| Formula | System | Functional | Remark | Initial-state O 1s core-level binding energy shift relative to the O average in the defect-free film [eV] | ΔE<sub>B</sub>(O 1s, initial state) with respect to the same site in the defect-free cell [eV] |
|---|---|---|---|---|---|
| amorphous InGaZnO_x (In/Ga/Zn molar ratio 1/3/2) | O atom (bonded to 3 Ga; to 2 Ga without the defect; 2.83 Å from the defect) at an O vacancy with one H 3.6 Å away (charge -1; as H on metal; the missing O was bonded to 1 Ga and 3 Zn; the metals nearest to the vacant site are Zn at 1.2 Å, Ga at 1.6 Å, Zn at 2.4 Å, Ga at 3.0 Å and Ga at 3.5 Å) | r2SCAN | not checked against measurements; a learned potential made the glass; metals trap two of the electrons, and in HSE06 such forms are almost never as stable as charge +1; without the cell's charged background, about 0.2 eV higher per unit of positive charge; with the core hole its sign may differ | -0.47 | 0.25 |
| amorphous InGaZnO_x (In/Ga/Zn molar ratio 1/4/1) | O atom (bonded to 3 Ga; 3.33 Å from the defect) at an O vacancy (charge 0; the missing O was bonded to 1 In, 1 Ga and 1 Zn; nearest metals In at 2.3 Å, Zn at 2.3 Å, Ga at 2.6 Å, Ga at 2.6 Å and Zn at 3.2 Å) | r2SCAN | not checked against measurements; a learned potential made the glass; it may ionize in a larger cell; includes a lasting rearrangement of the glass; with the core hole its sign may differ | -0.28 | -0.25 |